Computed values

LiAuS2 [C2/m], (100) surface, 16.8 Å film by HSE06 → vertical distance between the film's topmost and bottommost nuclei 15.17 Å
PtFr<sub>2</sub>H<sub>2</sub> [I4/mmm], (100) face, 4.4 Å film by r2SCAN → vertical distance between the film's topmost and bottommost nuclei 3.121 Å, minimum distance between any two atoms 1.660 Å